Calculated properties

According to Boltzmann equation in r²SCAN+U, triclinic Co₃Mg₂O₈ [P1̄] (remark: without scattering by spins) has a ratio of the largest to the smallest principal lattice thermal conductivity at 300 K in r2SCAN with a Hubbard U correction of 1.74, a smallest eigenvalue of the κ_lat tensor (r2SCAN+U, T = 300 K) of 12.78 W/mK and an average lattice thermal conductivity at 300 K from the Boltzmann transport equation with r2SCAN+U of 19.03 W/mK.